DFT results

InGaZnO4 (amorphous), In atom (bonded to 6 O; 3.57 Å from the defect) at interstitial H (charge +1; as a hydroxyl; nearest metals Zn at 2.4 Å, Ga at 2.5 Å, In at 2.8 Å, In at 2.9 Å and Zn at 2.9 Å) by r2SCAN (remark: such values missed their lab check, which had only other elements; a learned potential made the glass; includes a lasting rearrangement of the glass) => ¹¹⁵In quadrupolar coupling constant C_Q 114 MHz, asymmetry η_Q of the quadrupole coupling tensor 0.55